DFT results

crystal	space group	system	method	remark	ΔE_sub [eV]
La2Pd4InSi3	P-4m2	Pt substituting for Pd (site 3 of 3), 1 in 16	r²SCAN+SOC	doubtful: it includes the strain energy of another functional's geometry	-0.59
GaInSe₂	P6̄m2	S_Se center (site 2 of 4), sublattice concentration 1/24	DFT (LDA)	doubtful: it includes the strain energy of another functional's geometry	-0.23
GaIn₂P₂As	Cm	Pb_In center (next to 1 As and 3 P), sublattice concentration 1/12	DFT (LDA)	doubtful: it includes the strain energy of another functional's geometry	1.50
SnCoSc₂O₆	R3	S_O center (site 1 of 2), sublattice concentration 1/24	r²SCAN+rVV10	doubtful: it includes the strain energy of another functional's geometry	3.82